Simulation summary

Q: What does GGA-PBEsol give for Pd₅Ag₄ (I4/mmm) (remark: doubtful: two programs disagree under PBEsol)?
A: The n at 193 nm is 0.944.

Task: estimate the GGA-PBEsol result for YAu₂SnAl (P4/nmm) (remark: doubtful: two programs disagree under PBEsol).
Answer: n at 193 nm 1.019

Q: What does HSE give for K₂PdH₃Cl (Amm2) (remark: doubtful: two programs disagree under PBEsol)?
A: The n at 193 nm is 1.925.

Task: estimate the GGA-PBEsol result for Ag₃CuAl₄ (Pmmm) (remark: doubtful: two programs disagree under PBEsol).
Answer: n at 193 nm 0.874

Task: estimate the GGA-PBEsol result for SrNbF₆ (Fm3̄m) (-3.6% [110] uniaxial strain) (remark: doubtful: two programs disagree under PBEsol).
Answer: n at 193 nm 2.071

Q: What does GGA-PBEsol give for Pd₄CuAgSn₂ (P4/nmm)?
A: The n at 193 nm is 1.797 and the extinction coefficient κ (λ = 193 nm) is 1.866.

Q: What does r²SCAN give for NiPt₃Si₈ (Pm3̄m) (biaxially strained by +1.2% in the (110) plane) (remark: doubtful: two programs disagree under PBEsol)?
A: The n at 193 nm is 2.075.

Q: What does HSE give for In₃Ga₅P₅As₃ (Pmm2) (remark: doubtful)?
A: The n at 193 nm is 1.774.

Q: What does DD-r²SCANH give for Ga4AlP5 (I-4m2) (remark: doubtful)?
A: The n at 193 nm is 2.089.

Task: estimate the GGA-PBEsol result for Rb2PtF5 (P4/mmm).
Answer: n at 193 nm 2.306 and extinction coefficient κ (λ = 193 nm) 0.521

Q: What does r²SCAN give for SbRuO₃ (Pm3̄m)?
A: The n at 193 nm is 1.791 and the extinction coefficient κ (λ = 193 nm) is 2.181.

Task: estimate the GGA-PBEsol result for Sr2HgGe (P4/mmm) (P4/mmm order with 67% unlike pairs).
Answer: n at 193 nm 0.784